Relaxed structures from a DFT study of CHOH adsorbed on Ir(111) precovered with 1.9 (Cp) per nm²

They can include metastable forms and reference structures, such as a clean host or a free molecule. Learned potentials proposed many of the starting structures, and made any amorphous part.

A slab (C16H17Ir150O), relaxed in rev-vdW-DF2 with the first 100 atoms held:
184
Lattice="13.643 0 0 -6.8215 11.8152 0 0 0 27.5" pbc="T T F"
Ir 1.364 0.788 6
Ir 4.093 0.788 6
Ir 6.821 0.788 6
Ir 9.55 0.788 6
Ir 12.279 0.788 6
Ir 0 3.151 6
Ir 2.729 3.151 6
Ir 5.457 3.151 6
Ir 8.186 3.151 6
Ir 10.914 3.151 6
Ir -1.364 5.514 6
Ir 1.364 5.514 6
Ir 4.093 5.514 6
Ir 6.822 5.514 6
Ir 9.55 5.514 6
Ir -2.729 7.877 6
Ir 0 7.877 6
Ir 2.729 7.877 6
Ir 5.457 7.877 6
Ir 8.186 7.877 6
Ir -4.093 10.24 6
Ir -1.364 10.24 6
Ir 1.364 10.24 6
Ir 4.093 10.24 6
Ir 6.822 10.24 6
Ir 0 0 8.228
Ir 2.729 0 8.228
Ir 5.457 0 8.228
Ir 8.186 0 8.228
Ir 10.914 0 8.228
Ir -1.364 2.363 8.228
Ir 1.364 2.363 8.228
Ir 4.093 2.363 8.228
Ir 6.822 2.363 8.228
Ir 9.55 2.363 8.228
Ir -2.729 4.726 8.228
Ir 0 4.726 8.228
Ir 2.729 4.726 8.228
Ir 5.457 4.726 8.228
Ir 8.186 4.726 8.228
Ir -4.093 7.089 8.228
Ir -1.364 7.089 8.228
Ir 1.364 7.089 8.228
Ir 4.093 7.089 8.228
Ir 6.821 7.089 8.228
Ir -5.457 9.452 8.228
Ir -2.729 9.452 8.228
Ir 0 9.452 8.228
Ir 2.729 9.452 8.228
Ir 5.457 9.452 8.228
Ir 0 1.575 10.456
Ir 2.729 1.575 10.456
Ir 5.457 1.575 10.456
Ir 8.186 1.575 10.456
Ir 10.914 1.575 10.456
Ir -1.364 3.938 10.456
Ir 1.364 3.938 10.456
Ir 4.093 3.938 10.456
Ir 6.822 3.938 10.456
Ir 9.55 3.938 10.456
Ir -2.729 6.301 10.456
Ir 0 6.301 10.456
Ir 2.729 6.301 10.456
Ir 5.457 6.301 10.456
Ir 8.186 6.301 10.456
Ir -4.093 8.665 10.456
Ir -1.364 8.665 10.456
Ir 1.364 8.665 10.456
Ir 4.093 8.665 10.456
Ir 6.821 8.665 10.456
Ir -5.457 11.027 10.456
Ir -2.729 11.027 10.456
Ir 0 11.027 10.456
Ir 2.729 11.027 10.456
Ir 5.457 11.027 10.456
Ir 1.364 0.788 12.684
Ir 4.093 0.788 12.684
Ir 6.821 0.788 12.684
Ir 9.55 0.788 12.684
Ir 12.279 0.788 12.684
Ir 0 3.151 12.684
Ir 2.729 3.151 12.684
Ir 5.457 3.151 12.684
Ir 8.186 3.151 12.684
Ir 10.914 3.151 12.684
Ir -1.364 5.514 12.684
Ir 1.364 5.514 12.684
Ir 4.093 5.514 12.684
Ir 6.822 5.514 12.684
Ir 9.55 5.514 12.684
Ir -2.729 7.877 12.684
Ir 0 7.877 12.684
Ir 2.729 7.877 12.684
Ir 5.457 7.877 12.684
Ir 8.186 7.877 12.684
Ir -4.093 10.24 12.684
Ir -1.364 10.24 12.684
Ir 1.364 10.24 12.684
Ir 4.093 10.24 12.684
Ir 6.822 10.24 12.684
Ir 5.459 0.008 14.9
Ir 8.191 0.015 14.913
Ir -1.361 2.357 14.901
Ir 1.359 2.36 14.901
Ir 4.098 2.36 14.9
Ir 6.829 2.363 14.912
Ir 9.54 2.355 14.904
Ir -2.724 4.738 14.906
Ir 0.002 4.734 14.898
Ir 2.732 4.74 14.914
Ir 5.472 4.717 14.907
Ir 8.182 4.716 14.901
Ir -4.08 7.081 14.903
Ir -1.368 7.079 14.919
Ir 1.365 7.09 14.915
Ir 4.076 7.082 14.904
Ir 6.823 7.089 14.894
Ir -2.726 9.448 14.89
Ir 0.016 9.446 14.918
Ir 2.718 9.442 14.906
Ir -5.46 9.467 14.899
Ir 5.454 9.467 14.907
Ir -4.104 11.804 14.908
Ir 4.102 11.804 14.915
Ir 6.821 11.813 14.911
Ir 2.749 1.586 17.05
Ir 10.904 1.583 17.049
Ir 4.08 3.942 17.049
Ir 9.573 3.94 17.039
Ir 6.821 8.629 17.041
Ir 4.107 8.67 17.046
Ir -1.366 3.928 17.076
Ir 1.365 3.911 17.056
Ir -0.011 6.276 17.135
Ir 5.479 6.31 17.061
Ir 8.168 6.325 17.066
Ir -4.08 8.672 17.064
Ir -1.4 8.694 17.058
Ir -2.726 11.017 17.071
Ir -0.006 11.01 17.058
Ir 2.726 11.03 17.067
Ir -0.003 1.605 17.155
Ir 5.43 1.56 17.151
Ir 8.198 1.554 17.28
Ir 6.813 3.967 17.27
Ir -2.742 6.312 17.325
Ir 2.746 6.28 17.271
Ir 1.353 8.686 17.271
Ir -5.428 11.022 17.27
Ir 5.433 11.023 17.274
C 0.006 1.003 19.198
C 5.941 1.863 19.196
C -2.888 6.225 19.21
C 0.5 6.561 19.193
C 1.192 0.095 19.273
C 12.465 0.091 19.276
C 7.321 1.291 19.278
C 8.285 2.357 19.318
C 6.137 3.344 19.273
C 7.541 3.648 19.315
C 1.886 6.006 19.272
C 2.839 7.082 19.309
C 0.677 8.044 19.27
C 2.08 8.364 19.311
C -6.068 10.541 19.31
C 6.086 10.539 19.312
H -2.428 4.409 19.355
H 7.501 0.295 19.685
H 2.148 0.435 19.673
H 11.511 0.428 19.685
H 5.364 4.002 19.675
H 2.078 5.01 19.675
H 3.837 7.005 19.742
H -0.104 8.693 19.67
H -5.493 9.721 19.742
H 5.171 1.419 19.84
H 0.007 1.891 19.843
H 9.277 2.273 19.764
H 7.963 4.552 19.755
H -0.254 6.105 19.843
H 2.49 9.272 19.756
H 5.519 9.717 19.752
H -3.16 7.081 19.85
O -2.683 5.156 19.977

A slab (C16H17Ir150O), relaxed in rev-vdW-DF2 with the first 100 atoms held:
184
Lattice="13.643 0 0 -6.8215 11.8152 0 0 0 27.5" pbc="T T F"
Ir 1.364 0.788 6
Ir 4.093 0.788 6
Ir 6.821 0.788 6
Ir 9.55 0.788 6
Ir 12.279 0.788 6
Ir 0 3.151 6
Ir 2.729 3.151 6
Ir 5.457 3.151 6
Ir 8.186 3.151 6
Ir 10.914 3.151 6
Ir -1.364 5.514 6
Ir 1.364 5.514 6
Ir 4.093 5.514 6
Ir 6.822 5.514 6
Ir 9.55 5.514 6
Ir -2.729 7.877 6
Ir 0 7.877 6
Ir 2.729 7.877 6
Ir 5.457 7.877 6
Ir 8.186 7.877 6
Ir -4.093 10.24 6
Ir -1.364 10.24 6
Ir 1.364 10.24 6
Ir 4.093 10.24 6
Ir 6.822 10.24 6
Ir 0 0 8.228
Ir 2.729 0 8.228
Ir 5.457 0 8.228
Ir 8.186 0 8.228
Ir 10.914 0 8.228
Ir -1.364 2.363 8.228
Ir 1.364 2.363 8.228
Ir 4.093 2.363 8.228
Ir 6.822 2.363 8.228
Ir 9.55 2.363 8.228
Ir -2.729 4.726 8.228
Ir 0 4.726 8.228
Ir 2.729 4.726 8.228
Ir 5.457 4.726 8.228
Ir 8.186 4.726 8.228
Ir -4.093 7.089 8.228
Ir -1.364 7.089 8.228
Ir 1.364 7.089 8.228
Ir 4.093 7.089 8.228
Ir 6.821 7.089 8.228
Ir -5.457 9.452 8.228
Ir -2.729 9.452 8.228
Ir 0 9.452 8.228
Ir 2.729 9.452 8.228
Ir 5.457 9.452 8.228
Ir 0 1.575 10.456
Ir 2.729 1.575 10.456
Ir 5.457 1.575 10.456
Ir 8.186 1.575 10.456
Ir 10.914 1.575 10.456
Ir -1.364 3.938 10.456
Ir 1.364 3.938 10.456
Ir 4.093 3.938 10.456
Ir 6.822 3.938 10.456
Ir 9.55 3.938 10.456
Ir -2.729 6.301 10.456
Ir 0 6.301 10.456
Ir 2.729 6.301 10.456
Ir 5.457 6.301 10.456
Ir 8.186 6.301 10.456
Ir -4.093 8.665 10.456
Ir -1.364 8.665 10.456
Ir 1.364 8.665 10.456
Ir 4.093 8.665 10.456
Ir 6.821 8.665 10.456
Ir -5.457 11.027 10.456
Ir -2.729 11.027 10.456
Ir 0 11.027 10.456
Ir 2.729 11.027 10.456
Ir 5.457 11.027 10.456
Ir 1.364 0.788 12.684
Ir 4.093 0.788 12.684
Ir 6.821 0.788 12.684
Ir 9.55 0.788 12.684
Ir 12.279 0.788 12.684
Ir 0 3.151 12.684
Ir 2.729 3.151 12.684
Ir 5.457 3.151 12.684
Ir 8.186 3.151 12.684
Ir 10.914 3.151 12.684
Ir -1.364 5.514 12.684
Ir 1.364 5.514 12.684
Ir 4.093 5.514 12.684
Ir 6.822 5.514 12.684
Ir 9.55 5.514 12.684
Ir -2.729 7.877 12.684
Ir 0 7.877 12.684
Ir 2.729 7.877 12.684
Ir 5.457 7.877 12.684
Ir 8.186 7.877 12.684
Ir -4.093 10.24 12.684
Ir -1.364 10.24 12.684
Ir 1.364 10.24 12.684
Ir 4.093 10.24 12.684
Ir 6.822 10.24 12.684
Ir 2.731 0.005 14.914
Ir 10.916 0 14.912
Ir 1.373 2.367 14.93
Ir 4.077 2.353 14.907
Ir 6.818 2.374 14.906
Ir 9.56 2.361 14.899
Ir 12.274 2.366 14.927
Ir -2.708 4.711 14.91
Ir -0.003 4.726 14.912
Ir 2.72 4.716 14.899
Ir 5.47 4.712 14.903
Ir 8.176 4.719 14.904
Ir -4.085 7.09 14.893
Ir -1.352 7.076 14.907
Ir 1.351 7.08 14.911
Ir 4.089 7.09 14.899
Ir 6.821 7.09 14.886
Ir -5.457 9.467 14.897
Ir -2.727 9.471 14.913
Ir 0.002 9.451 14.88
Ir 2.733 9.469 14.903
Ir 5.461 9.479 14.908
Ir -1.377 11.813 14.904
Ir 1.376 11.808 14.916
Ir 6.819 11.81 14.926
Ir 0.001 1.573 17.03
Ir 5.479 1.588 17.044
Ir 8.16 1.589 17.049
Ir -2.763 6.315 17.044
Ir 4.099 8.624 17.046
Ir 10.889 1.587 17.142
Ir 9.539 3.939 17.063
Ir 1.39 3.957 17.142
Ir 4.098 3.958 17.067
Ir 2.763 6.317 17.053
Ir 5.459 6.314 17.069
Ir 8.186 6.321 17.082
Ir -4.095 8.623 17.054
Ir 6.831 8.64 17.067
Ir -1.348 8.675 17.063
Ir 1.347 8.673 17.068
Ir -5.458 10.999 17.137
Ir -0.003 11.004 17.062
Ir 2.736 1.591 17.272
Ir -1.385 3.942 17.275
Ir 6.817 3.94 17.328
Ir 0.008 6.345 17.275
Ir -2.699 10.994 17.278
Ir 2.682 11.016 17.272
Ir 5.464 11.009 17.271
C 10.874 0.993 19.192
C 6.845 3.986 19.226
C 0.878 4.258 19.192
C -4.943 11.283 19.189
C 9.693 0.079 19.273
C 12.062 0.084 19.267
C 2.073 0.951 19.264
C 3.479 1.257 19.308
C -0.505 3.689 19.267
C -1.47 4.756 19.309
C 0.683 5.739 19.275
C -0.721 6.044 19.314
C 3.316 10.528 19.31
C 4.805 10.529 19.307
C -3.562 10.715 19.274
C -2.598 11.782 19.315
H 7.899 5.534 19.402
H 8.736 0.418 19.672
H 13.009 0.416 19.692
H 1.314 1.606 19.692
H -0.694 2.704 19.695
H 1.46 6.394 19.671
H -1.143 6.951 19.748
H -3.381 9.717 19.674
H 2.744 9.705 19.741
H 5.378 9.711 19.746
H -1.602 11.694 19.749
H 10.86 1.875 19.847
H 3.893 2.161 19.756
H 1.647 3.827 19.845
H -2.462 4.67 19.755
H -5.701 10.831 19.841
H 6.327 3.247 19.86
O 7.454 4.864 20.005

A slab (C16H17Ir150O), relaxed in rev-vdW-DF2 with the first 100 atoms held:
184
Lattice="13.643 0 0 -6.8215 11.8152 0 0 0 27.5" pbc="T T F"
Ir 1.364 0.788 6
Ir 4.093 0.788 6
Ir 6.821 0.788 6
Ir 9.55 0.788 6
Ir 12.279 0.788 6
Ir 0 3.151 6
Ir 2.729 3.151 6
Ir 5.457 3.151 6
Ir 8.186 3.151 6
Ir 10.914 3.151 6
Ir -1.364 5.514 6
Ir 1.364 5.514 6
Ir 4.093 5.514 6
Ir 6.822 5.514 6
Ir 9.55 5.514 6
Ir -2.729 7.877 6
Ir 0 7.877 6
Ir 2.729 7.877 6
Ir 5.457 7.877 6
Ir 8.186 7.877 6
Ir -4.093 10.24 6
Ir -1.364 10.24 6
Ir 1.364 10.24 6
Ir 4.093 10.24 6
Ir 6.822 10.24 6
Ir 0 0 8.228
Ir 2.729 0 8.228
Ir 5.457 0 8.228
Ir 8.186 0 8.228
Ir 10.914 0 8.228
Ir -1.364 2.363 8.228
Ir 1.364 2.363 8.228
Ir 4.093 2.363 8.228
Ir 6.822 2.363 8.228
Ir 9.55 2.363 8.228
Ir -2.729 4.726 8.228
Ir 0 4.726 8.228
Ir 2.729 4.726 8.228
Ir 5.457 4.726 8.228
Ir 8.186 4.726 8.228
Ir -4.093 7.089 8.228
Ir -1.364 7.089 8.228
Ir 1.364 7.089 8.228
Ir 4.093 7.089 8.228
Ir 6.821 7.089 8.228
Ir -5.457 9.452 8.228
Ir -2.729 9.452 8.228
Ir 0 9.452 8.228
Ir 2.729 9.452 8.228
Ir 5.457 9.452 8.228
Ir 0 1.575 10.456
Ir 2.729 1.575 10.456
Ir 5.457 1.575 10.456
Ir 8.186 1.575 10.456
Ir 10.914 1.575 10.456
Ir -1.364 3.938 10.456
Ir 1.364 3.938 10.456
Ir 4.093 3.938 10.456
Ir 6.822 3.938 10.456
Ir 9.55 3.938 10.456
Ir -2.729 6.301 10.456
Ir 0 6.301 10.456
Ir 2.729 6.301 10.456
Ir 5.457 6.301 10.456
Ir 8.186 6.301 10.456
Ir -4.093 8.665 10.456
Ir -1.364 8.665 10.456
Ir 1.364 8.665 10.456
Ir 4.093 8.665 10.456
Ir 6.821 8.665 10.456
Ir -5.457 11.027 10.456
Ir -2.729 11.027 10.456
Ir 0 11.027 10.456
Ir 2.729 11.027 10.456
Ir 5.457 11.027 10.456
Ir 1.364 0.788 12.684
Ir 4.093 0.788 12.684
Ir 6.821 0.788 12.684
Ir 9.55 0.788 12.684
Ir 12.279 0.788 12.684
Ir 0 3.151 12.684
Ir 2.729 3.151 12.684
Ir 5.457 3.151 12.684
Ir 8.186 3.151 12.684
Ir 10.914 3.151 12.684
Ir -1.364 5.514 12.684
Ir 1.364 5.514 12.684
Ir 4.093 5.514 12.684
Ir 6.822 5.514 12.684
Ir 9.55 5.514 12.684
Ir -2.729 7.877 12.684
Ir 0 7.877 12.684
Ir 2.729 7.877 12.684
Ir 5.457 7.877 12.684
Ir 8.186 7.877 12.684
Ir -4.093 10.24 12.684
Ir -1.364 10.24 12.684
Ir 1.364 10.24 12.684
Ir 4.093 10.24 12.684
Ir 6.822 10.24 12.684
Ir 5.451 -0.001 14.886
Ir 8.196 0.006 14.891
Ir 10.919 0.012 14.92
Ir 12.267 2.35 14.901
Ir 1.368 2.372 14.907
Ir 4.093 2.381 14.905
Ir 6.829 2.367 14.892
Ir 9.555 2.364 14.911
Ir 0.007 4.705 14.91
Ir 2.727 4.723 14.914
Ir 5.446 4.715 14.915
Ir 8.204 4.727 14.917
Ir 10.901 4.719 14.909
Ir -4.09 7.096 14.896
Ir -1.364 7.099 14.893
Ir 1.368 7.096 14.907
Ir 4.088 7.084 14.898
Ir 6.814 7.103 14.917
Ir -2.732 9.45 14.901
Ir 0.001 9.444 14.91
Ir 5.467 9.439 14.916
Ir 2.725 9.452 14.889
Ir 8.184 9.453 14.915
Ir -6.811 11.802 14.907
Ir -4.11 11.809 14.919
Ir -1.353 3.933 17.044
Ir -0.034 6.263 17.021
Ir -2.687 11.042 17.049
Ir -0.005 1.566 17.058
Ir 2.737 1.552 17.052
Ir 5.466 1.568 17.063
Ir 8.161 1.566 17.141
Ir 6.809 3.946 17.052
Ir -2.728 6.319 17.073
Ir 2.727 6.323 17.141
Ir 5.465 6.309 17.057
Ir 8.189 6.288 17.053
Ir -4.049 8.648 17.137
Ir 4.049 8.658 17.071
Ir 2.718 10.983 17.052
Ir 5.436 11.029 17.05
Ir -0.012 11.083 17.055
Ir -1.334 8.647 17.225
Ir 1.346 8.671 17.222
Ir 10.921 1.543 17.276
Ir 1.335 3.92 17.275
Ir 4.118 3.936 17.278
Ir 9.544 3.969 17.276
Ir 6.801 8.644 17.273
Ir -5.448 11.048 17.269
C 0.006 8.57 18.836
C 8.658 1.857 19.191
C 2.71 5.748 19.195
C -4.551 8.946 19.187
C 10.033 1.274 19.273
C 11.005 2.333 19.316
C 8.862 3.336 19.273
C 1.988 3.462 19.312
C 3.478 3.476 19.316
C 10.27 3.629 19.314
C 1.533 4.827 19.273
C 3.903 4.849 19.278
C 7.717 8.366 19.268
C 6.743 9.423 19.314
C -4.754 10.425 19.267
H -0.07 10.421 19.346
C -6.161 10.719 19.313
H 0.027 7.611 19.381
H 10.203 0.273 19.673
H 8.094 3.997 19.677
H 0.577 5.153 19.683
H 4.856 5.201 19.677
H 7.543 7.365 19.667
H -3.981 11.082 19.667
H 7.882 1.417 19.83
H 11.996 2.241 19.763
H 1.426 2.642 19.761
H 4.057 2.665 19.759
H 10.697 4.531 19.754
H 2.701 6.643 19.829
H -3.771 8.507 19.822
H 5.753 9.328 19.762
O -0.018 9.544 19.807
H -6.587 11.617 19.762

A slab (C16H17Ir150O), relaxed in rev-vdW-DF2 with the first 100 atoms held:
184
Lattice="13.643 0 0 -6.8215 11.8152 0 0 0 27.5" pbc="T T F"
Ir 1.364 0.788 6
Ir 4.093 0.788 6
Ir 6.821 0.788 6
Ir 9.55 0.788 6
Ir 12.279 0.788 6
Ir 0 3.151 6
Ir 2.729 3.151 6
Ir 5.457 3.151 6
Ir 8.186 3.151 6
Ir 10.914 3.151 6
Ir -1.364 5.514 6
Ir 1.364 5.514 6
Ir 4.093 5.514 6
Ir 6.822 5.514 6
Ir 9.55 5.514 6
Ir -2.729 7.877 6
Ir 0 7.877 6
Ir 2.729 7.877 6
Ir 5.457 7.877 6
Ir 8.186 7.877 6
Ir -4.093 10.24 6
Ir -1.364 10.24 6
Ir 1.364 10.24 6
Ir 4.093 10.24 6
Ir 6.822 10.24 6
Ir 0 0 8.228
Ir 2.729 0 8.228
Ir 5.457 0 8.228
Ir 8.186 0 8.228
Ir 10.914 0 8.228
Ir -1.364 2.363 8.228
Ir 1.364 2.363 8.228
Ir 4.093 2.363 8.228
Ir 6.822 2.363 8.228
Ir 9.55 2.363 8.228
Ir -2.729 4.726 8.228
Ir 0 4.726 8.228
Ir 2.729 4.726 8.228
Ir 5.457 4.726 8.228
Ir 8.186 4.726 8.228
Ir -4.093 7.089 8.228
Ir -1.364 7.089 8.228
Ir 1.364 7.089 8.228
Ir 4.093 7.089 8.228
Ir 6.821 7.089 8.228
Ir -5.457 9.452 8.228
Ir -2.729 9.452 8.228
Ir 0 9.452 8.228
Ir 2.729 9.452 8.228
Ir 5.457 9.452 8.228
Ir 0 1.575 10.456
Ir 2.729 1.575 10.456
Ir 5.457 1.575 10.456
Ir 8.186 1.575 10.456
Ir 10.914 1.575 10.456
Ir -1.364 3.938 10.456
Ir 1.364 3.938 10.456
Ir 4.093 3.938 10.456
Ir 6.822 3.938 10.456
Ir 9.55 3.938 10.456
Ir -2.729 6.301 10.456
Ir 0 6.301 10.456
Ir 2.729 6.301 10.456
Ir 5.457 6.301 10.456
Ir 8.186 6.301 10.456
Ir -4.093 8.665 10.456
Ir -1.364 8.665 10.456
Ir 1.364 8.665 10.456
Ir 4.093 8.665 10.456
Ir 6.821 8.665 10.456
Ir -5.457 11.027 10.456
Ir -2.729 11.027 10.456
Ir 0 11.027 10.456
Ir 2.729 11.027 10.456
Ir 5.457 11.027 10.456
Ir 1.364 0.788 12.684
Ir 4.093 0.788 12.684
Ir 6.821 0.788 12.684
Ir 9.55 0.788 12.684
Ir 12.279 0.788 12.684
Ir 0 3.151 12.684
Ir 2.729 3.151 12.684
Ir 5.457 3.151 12.684
Ir 8.186 3.151 12.684
Ir 10.914 3.151 12.684
Ir -1.364 5.514 12.684
Ir 1.364 5.514 12.684
Ir 4.093 5.514 12.684
Ir 6.822 5.514 12.684
Ir 9.55 5.514 12.684
Ir -2.729 7.877 12.684
Ir 0 7.877 12.684
Ir 2.729 7.877 12.684
Ir 5.457 7.877 12.684
Ir 8.186 7.877 12.684
Ir -4.093 10.24 12.684
Ir -1.364 10.24 12.684
Ir 1.364 10.24 12.684
Ir 4.093 10.24 12.684
Ir 6.822 10.24 12.684
Ir 2.747 0.002 14.913
Ir 8.181 0.012 14.922
Ir 10.901 0.007 14.911
Ir 1.364 2.378 14.901
Ir 4.096 2.377 14.904
Ir 6.836 2.357 14.908
Ir 9.545 2.363 14.911
Ir 12.272 2.366 14.898
Ir 0.009 4.712 14.915
Ir 2.73 4.722 14.911
Ir 5.446 4.715 14.925
Ir 8.201 4.718 14.907
Ir 10.899 4.726 14.914
Ir -4.086 7.093 14.895
Ir -1.358 7.105 14.912
Ir 1.37 7.083 14.895
Ir 4.087 7.077 14.89
Ir 6.819 7.087 14.886
Ir -5.448 9.449 14.902
Ir -0.011 9.448 14.907
Ir 5.449 9.448 14.899
Ir -2.724 9.455 14.909
Ir 2.734 9.452 14.901
Ir -1.369 11.809 14.908
Ir 6.804 11.807 14.925
Ir 2.732 1.564 17.047
Ir 6.81 3.955 17.049
Ir 5.485 6.342 17.048
Ir -5.467 11.05 17.049
Ir -0.001 1.582 17.068
Ir 5.458 1.579 17.057
Ir 10.931 1.582 17.136
Ir -1.35 3.945 17.054
Ir -2.731 6.293 17.054
Ir -0.016 6.307 17.051
Ir 2.731 6.329 17.13
Ir 8.176 6.325 17.064
Ir 1.34 8.631 17.058
Ir -4.122 8.655 17.144
Ir 6.831 8.651 17.078
Ir 0.021 11.03 17.05
Ir 5.519 11.066 17.092
Ir 4.088 8.665 17.191
Ir 2.738 10.959 17.152
Ir 8.18 1.549 17.272
Ir 1.339 3.939 17.28
Ir 4.124 3.938 17.276
Ir 9.556 3.974 17.268
Ir -1.353 8.644 17.284
Ir -2.731 11.056 17.278
C 3.632 9.949 18.712
C 10.421 1.867 19.191
C 2.741 5.764 19.187
C -3.62 8.948 19.194
O 4.813 10.663 19.242
C 9.034 1.313 19.283
C 8.083 2.389 19.313
C 10.242 3.349 19.268
C 1.993 3.486 19.319
C 3.484 3.486 19.318
C 8.84 3.672 19.307
C 1.555 4.856 19.273
C 3.926 4.853 19.268
C -2.242 8.373 19.277
C -1.273 9.435 19.321
C -3.421 10.43 19.274
C -2.014 10.728 19.318
H 5.454 9.975 19.528
H 3.024 9.605 19.565
H 8.842 0.326 19.703
H 11.025 4 19.662
H 8.429 4.583 19.744
H 0.601 5.201 19.674
H 4.882 5.2 19.664
H -2.065 7.373 19.679
H -4.195 11.087 19.674
H 11.196 1.404 19.813
H 7.087 2.316 19.751
H 1.419 2.671 19.762
H 4.053 2.67 19.767
H 2.744 6.658 19.822
H -4.395 8.505 19.831
H -0.28 9.345 19.764
H -1.59 11.628 19.765
